First-principles data

* trigonal HfZr<sub>2</sub>Si<sub>3</sub>C<sub>6</sub> [P31m, no. 157], in the HfTi<sub>2</sub>Si<sub>3</sub>C<sub>6</sub> lattice: PBE (remark: doubtful) electron band mass 0.24 m₀
* trigonal cadmium zinc chloride (Cd<sub>2</sub>ZnCl<sub>6</sub>) [P-3m1, no. 164], +4.5% [11-20] uniaxial strain, lateral dimensions fixed: PBE+D3(BJ) electron band mass 0.39 m₀
* trigonal Ga<sub>2</sub>Al<sub>3</sub>BN<sub>6</sub> [P3m1, no. 156]: PBE electron band mass 0.29 m₀
* LuGaO3 [Cm]: PBEsol electron band mass 0.41 m₀
* CdI2-type hafnium diselenide, +1% (0001) biaxial strain, out-of-plane dimension fixed: r2SCAN+rVV10 electron band mass 0.53 m₀
* Y2O3 [P21/m], -0.75% biaxial strain in the (010) plane: GLLB-SC electron band mass 0.95 m₀
* Ni2Cl3Br [C2/m]: r2SCAN (remark: doubtful) electron band mass 1.57 m₀
* rhombohedral KLiO<sub>8</sub>I<sub>2</sub> [R-3m, no. 166]: GLLB-SC electron band mass 0.74 m₀
* rhombohedral Ge<sub>2</sub>SiN<sub>4</sub> [R3m, no. 160], +1.5% (0001) biaxial strain, out-of-plane dimension fixed: PBE+D3 electron band mass 0.38 m₀
* trigonal PbGeSi<sub>2</sub>O<sub>8</sub> [P3m1, no. 156]: r2SCAN electron band mass 0.70 m₀
* tetragonal scandium niobate [P-4m2, no. 115]: PBE (remark: doubtful) electron band mass 0.64 m₀
* K2NiF4-type strontium orthostannate [I4/mmm, no. 139], +0.5% (001) biaxial strain: PBEsol electron band mass 0.35 m₀
* orthorhombic GeZrTi<sub>2</sub>O<sub>8</sub> [Imm2, no. 44]: PBEsol electron band mass 0.88 m₀
* orthorhombic tungsten molybdenum selenide (W<sub>3</sub>MoSe<sub>8</sub>) [Imm2, no. 44], -2.25% (010) biaxial strain, out-of-plane dimension fixed: PBE (remark: doubtful) electron band mass 0.40 m₀
* cubic calcium bismuth chloride (Ca<sub>3</sub>BiCl<sub>3</sub>) [Pm-3m, no. 221]: WC electron band mass 0.42 m₀
* rhombohedral calcium zinc oxide (CaZnO<sub>2</sub>) [R-3m, no. 166]: LDA+U electron band mass 0.33 m₀
* ferroelectric orthorhombic hafnium oxide, +2.4% (001) biaxial strain, out-of-plane dimension fixed: PBEsol electron band mass 1.86 m₀
* trigonal Ge<sub>2</sub>SbInS<sub>5</sub> [P3m1, no. 156]: rVV10 electron band mass 0.44 m₀
* monoclinic HfZrSi<sub>2</sub>O<sub>8</sub> [C2/m, no. 12]: r2SCAN+D3(BJ) (remark: doubtful) electron band mass 1.24 m₀
* CdSnO2 [P4/nmm]: LDA electron band mass 0.47 m₀
* cubic cesium lead bromide [Pm-3m, no. 221], uniaxial strain ε = -3% along [110]: LDA (remark: doubtful: the result may have an error that comes from the set-up or the analysis) electron band mass 0.19 m₀
* Rb2NaAgTi2O6 [C2]: PBEsol electron band mass 0.91 m₀
* PbZnS2 [R3m]: LDA electron band mass 0.45 m₀
* tetragonal barium zirconium lead oxide (Ba<sub>2</sub>ZrPbO<sub>6</sub>) [P4/mmm, no. 123]: PBE (remark: doubtful: the gap is so narrow that the bands may be inverted) electron band mass 0.18 m₀